Calculated properties

Compound, Space group, System, Theory, CBM depth below vacuum [eV]
Ti2VSn2S10, C2/m, "two-dimensional crystal, 2-layer", r2SCAN+D3(BJ), 6.24
Bi2Sb4Se3Te6, Cm, "two-dimensional crystal, 1 layer thick", PBEsol+D3(BJ), 4.32
gamma-tellurium dioxide(100) surface, -, 8.6 Å thick film, DFT-PBEsol, 3.91
RbAu2PSe4, I222, "(100) surface, 12.8 Å film", TM, 3.13